DFT results

reaction of gaseous Ta((CH3)3CN)(N(CH3)2)3 and SiH2Cl2 to Ta((CH3)3CN)(N(CH3)2)2(SiHCl2) plus HN(CH3)2 / transition-state theory with Eckart tunneling on ωB97M-V//ωB97X-D3(BJ) (remark: not checked against measurements) / log₁₀ reaction probability per collision (100 °C, high-pressure limit) -18.2 / log₁₀ reaction probability per collision (200 °C, high-pressure limit) -15.6 / log₁₀ reaction probability per collision (300 °C, high-pressure limit) -13.9 / log₁₀ reaction probability per collision (400 °C, high-pressure limit) -12.7
h-boron nitride [P63/mmc], silicon-carbon pair (Si(B)–C(B)), at the measured lattice, charge +1, spin 1/2, about C1 symmetry, nucleus: N with 2 B at 1.43 to 1.44 Å and 1 Si at 1.68 Å, 1.68 Å from the atom with the most spin / HSE / smallest-magnitude principal value of the ¹⁴N hyperfine tensor 14.0 MHz / principal component of A(¹⁴N) with the second-largest magnitude 14.4 MHz / ¹⁴N hyperfine A-tensor eigenvalue with the largest absolute value 25.7 MHz / core-polarization contribution to the ¹⁴N isotropic hyperfine coupling constant -3.36 MHz
clean TiN(100) slab, surface Ti atom (bonded to H and 5 N; level with the adsorbate-free surface's top heavy atom) beside the adsorbed product of the step NH3 → NH2* + H* (NH3 dissociates at a bond to H), 0.86 nm⁻² coverage / r2SCAN ΔSCF on r2SCAN+rVV10 geometries (remark: its lab check passed, but had no case like this; the program warned about the relaxation's electronic state; the product may have lower forms) / Ti 2p3/2 BE shift from the substrate signal 0.25 eV / ΔBE_initial(Ti 2p3/2) vs. substrate peak 0.17 eV / screening component of the substrate-referenced titanium 2p3/2 binding-energy shift 0.08 eV
Si/Ti-terminated Ti5Si3(0001) with Cl in a subsurface interstitial position, 2.1 Cl atoms/nm², lowest-energy site within 2.15 Å below the surface / rev-vdW-DF2 (remark: run without spin, though it may be magnetic) / h_Cl above the clean-surface top atomic plane -1.25 Å / nearest-neighbor Cl–Ti distance 2.34 Å / Cl Bader charge -1.09 e